We ran GGA-PBEsol on GaMo (space group Cmcm, No. 63) (remark: without LO-TO splitting) and found that its top zone-centre optical mode is 269 1/cm.

We ran r²SCAN+rVV10 on Sn2TiS3Se3 (space group P3m1) (remark: without LO-TO splitting) and found that its top zone-centre optical mode is 346 1/cm.

We ran GGA-PBEsol on In3AgLa2 (space group P3m1, No. 156) (P = 6 GPa) (remark: without LO-TO splitting) and found that its top zone-centre optical mode is 177 1/cm.

We ran HSE06+D3(BJ) on CuC2P3 (space group Cmcm, No. 63) (remark: doubtful: it relaxed to a cell whose proportions differ from the given one's by over 8%; without LO-TO splitting) and found that its top zone-centre optical mode is 1319 1/cm.

We ran HSE on Sc2CuO (space group R3m, No. 160) (remark: without LO-TO splitting) and found that its top zone-centre optical mode is 353 1/cm.

When TiHfPb2O6 (space group R3, No. 146) (at the lattice parameters of Pb2HfZrO6) is calculated with r²SCAN (remark: without LO-TO splitting), the top zone-centre optical mode is 646 1/cm.

We ran GGA-PBEsol on SnAlInLa (space group Pmmm, No. 47) (remark: without LO-TO splitting) and found that its top zone-centre optical mode is 204 1/cm.

When MnLiCsTe2 (space group I-4m2, No. 119) (+1.6% biaxial strain in (001), no Poisson relaxation) is calculated with r²SCAN (remark: not the ground state; without LO-TO splitting), the top zone-centre optical mode is 301 1/cm.